Calculated properties

Q: What does HSE06+D3(BJ) give for Na2H11PO8 [No. 31] (-1.5% uniaxial strain along [100])?
A: The calculated minimum direct band gap is 7.300 eV.

Q: What does PBEsol give for GaAl2Sb3 [No. 156]?
A: The bulk modulus B is 54 GPa.